Al3AsSb2 in P63mc, no. 186, neutral aluminum antisite on the arsenic site (AlAs), 48-atom host supercell
functional: PBEsol+SOC
remark: doubtful: the moment doesn't fit the electron count, so bands are partly filled on this k-mesh
cell spin magnetic moment: 1.532 μ_B
largest atomic spin magnetic moment: 0.104 μ_B
largest orbital moment magnitude on any atom: 0.002 μ_B

LuBiO4 (lutetium bismuth oxide) in C2/c, no. 15, substitutional nitrogen on the oxygen site (NO) (3-fold site), substituted fraction x = 1/16
functional: DFT (PBEsol)
cell spin magnetic moment: 1 μ_B
largest atomic spin magnetic moment: 0.681 μ_B

M'-type GdTaO4, substitutional tin on the tantalum site (SnTa), substituted fraction x = 1/4
functional: DFT (PBEsol)
cell spin magnetic moment: 27 μ_B
largest atomic spin magnetic moment: 6.857 μ_B

YLuO3 (yttrium lutetium oxide) in Cm, no. 8, substitutional titanium on the lutetium site (TiLu) (site 2 of 3), substituted fraction x = 1/6
functional: r2SCAN meta-GGA
cell spin magnetic moment: 1 μ_B
largest atomic spin magnetic moment: 0.744 μ_B

CaTiN2 in Pmmn, Si substituting for N (6-fold site), 1 in 16
functional: MS-B86bl
cell spin magnetic moment: 1 μ_B
largest atomic spin magnetic moment: 0.203 μ_B

X1-La2SiO5, substitutional hydrogen on the oxygen site (HO) (site 4 of 5), substituted fraction x = 1/40
functional: r2SCAN+D4
cell spin magnetic moment: 1 μ_B
largest atomic spin magnetic moment: 0.068 μ_B

LaBiO4 (lanthanum bismuth oxide) in P21/c, no. 14, substitutional germanium on the bismuth site (GeBi), substituted fraction x = 1/4
functional: DFT (PBEsol)
cell spin magnetic moment: 1 μ_B
largest atomic spin magnetic moment: 0.171 μ_B

Fr2AsP2 in Fmmm, neutral P vacancy, 30-atom cell
functional: r2SCAN+rVV10
cell spin magnetic moment: 1 μ_B
largest atomic spin magnetic moment: 0.229 μ_B

WMoNi2 in P4/mmm, Fe substituting for W, 1 in 8
functional: r2SCAN meta-GGA
remark: doubtful
cell spin magnetic moment: 5.732 μ_B

Ruddlesden-Popper Ba2ZrO4 in I4/mmm, no. 139, substitutional zinc on the zirconium site (ZnZr), substituted fraction x = 1/5
functional: r2SCAN+D3(BJ)-ATM
cell spin magnetic moment: 2 μ_B
largest atomic spin magnetic moment: 0.404 μ_B

ZrSnS3Se in P3m1, no. 156, substitutional tantalum on the zirconium site (TaZr) (site 2 of 2), substituted fraction x = 1/6
functional: mBEEF
remark: doubtful: the moment doesn't fit the electron count, so bands are partly filled on this k-mesh
cell spin magnetic moment: 0.606 μ_B
largest atomic spin magnetic moment: 0.248 μ_B

ScVP2O8 in C2/m, no. 12, neutral vanadium self-interstitial, 36-atom host supercell
functional: r2SCAN+D3(BJ)
cell spin magnetic moment: 11 μ_B
largest atomic spin magnetic moment: 2.301 μ_B